rev-vdW-DF2 predicts that adsorbed SiH3N(CH3)2 on the Si-terminated tetragonal-phase MoSi2(112) slab with a preadsorbed N(CH3)2 coverage of 4.0 nm⁻² (1.24 nm² cell) (remark: this method missed its lab check on clean surfaces; it binds differently on the clean surface) has a coverage-induced change in adsorption energy from the clean surface (positive if weaker) of 0.91 eV.
r2SCAN+rVV10//rev-vdW-DF2 predicts that Mo(N(CH3)2)4 adsorbed on Mo(110) precovered with 5.7 CH3 per nm² (1.75 nm² cell) (remark: the same calculation in rev-vdW-DF2 missed its lab check on clean surfaces; an adsorbed state may be short-lived) has a coverage-induced change in adsorption energy from the clean surface (positive if weaker) of 3.60 eV.
r2SCAN+rVV10//rev-vdW-DF2 predicts that atomic H adsorbed on Si-terminated CoSi2(111) precovered with 3.4 acac per nm² (1.49 nm² cell, acac: acetylacetonate) (remark: the same calculation in rev-vdW-DF2 missed its lab check on clean surfaces; the surface itself rearranges; the layer rearranges into a lower form than its reference; the clean surface's cell may differ in width) has a coverage-induced change in adsorption energy from the clean surface (positive if weaker) of 0.16 eV.
r2SCAN+rVV10//rev-vdW-DF2 gives MoCl5 adsorbed on Si-terminated Mo3Si(110) precovered with 14.8 H per nm² (1.35 nm² cell) (remark: the same calculation in rev-vdW-DF2 missed its lab check on clean surfaces; the layer rearranges into a higher form than its reference, and a lower one may exist; it may split as it lands) a coverage-induced change in adsorption energy from the clean surface (positive if weaker) of 0.30 eV.
rev-vdW-DF2 predicts that SiH2Cl2 adsorbed on Ru/Si-terminated CsCl-type RuSi(110) precovered with 6.2 CO per nm² (0.97 nm² cell) (remark: this method missed its lab check on clean surfaces; an adsorbed state may be short-lived; it may split as it lands) has a coverage-induced change in adsorption energy from the clean surface (positive if weaker) of 0.56 eV.
rev-vdW-DF2 predicts that Si2Cl6 adsorbed on Ni/Si-terminated NiSi(111) precovered with 1.3 iPr-amd per nm² (1.54 nm² cell, iPr-amd: N,N'-diisopropylacetamidinate) (remark: this method missed its lab check on clean surfaces; the clean surface's cell may differ in width) has a coverage-induced change in adsorption energy from the clean surface (positive if weaker) of -0.08 eV.
optB88-vdW//rev-vdW-DF2 gives SiH2I adsorbed on Si-terminated NbSi2(10-12) with 13.7 × 10¹⁴ atoms/cm² of predeposited Si (1.53 nm² cell) (remark: the same calculation in rev-vdW-DF2 missed its lab check on clean surfaces; a bond is so stretched that an adsorbate may be little more than its pieces; the layer has a lower arrangement that the search missed; the clean surface was searched harder than the layer) a coverage-induced change in adsorption energy from the clean surface (positive if weaker) of 0.16 eV.
optB88-vdW//rev-vdW-DF2 predicts that CH3OH on Ru(10-15) with 0.6 p-cymene nm⁻² preadsorbed (1.69 nm² cell, cymene: p-cymene) (remark: the same calculation in rev-vdW-DF2 missed its lab check on clean surfaces; the search may have missed a lower arrangement of the layer; the clean surface's cell may differ in width) has a coverage-induced change in adsorption energy from the clean surface (positive if weaker) of 0.05 eV.
rev-vdW-DF2 gives SiH4 adsorbed on Si-terminated MnP-type RhSi(011) (axes b < a < c) precovered with 8.8 Cl per nm² (1.58 nm² cell) (remark: this method missed its lab check on clean surfaces; it binds differently on the clean surface) a coverage-induced change in adsorption energy from the clean surface (positive if weaker) of 0.23 eV.
r2SCAN+rVV10//rev-vdW-DF2 predicts that AlH(CH3) adsorbed on Al/Ir-terminated IrAl(110) precovered with 9.8 F per nm² (1.02 nm² cell) (remark: the same calculation in rev-vdW-DF2 missed its lab check on clean surfaces; the surface itself rearranges; the layer rearranges into a higher form than its reference, and a lower one may exist; a bond is so stretched that an adsorbate may be little more than its pieces; the layer has a lower arrangement that the search missed; the search may have missed a lower arrangement of the layer; may include a further rebuilding of the surface) has a coverage-induced change in adsorption energy from the clean surface (positive if weaker) of -1.46 eV.
optB88-vdW//rev-vdW-DF2 predicts that Ir(hfac)(CO)2 adsorbed on Ir(211) precovered with 5.5 O per nm² (1.82 nm² cell, hfac: hexafluoroacetylacetonate) (remark: the same calculation in rev-vdW-DF2 missed its lab check on clean surfaces; the layer rearranges into a higher form than its reference, and a lower one may exist; an adsorbed state may be short-lived; the search may have missed a lower arrangement of the layer) has a coverage-induced change in adsorption energy from the clean surface (positive if weaker) of 2.49 eV.
rev-vdW-DF2 predicts that the TiCl4 adsorbate on the Si termination of TiSi2(111) (C54 structure) with an existing iodine adlayer of 5.9 atoms nm⁻² (1.36 nm² cell) (remark: this method missed its lab check on clean surfaces; the layer has a lower arrangement that the search missed; it binds differently on the clean surface) has a coverage-induced change in adsorption energy from the clean surface (positive if weaker) of 0.33 eV.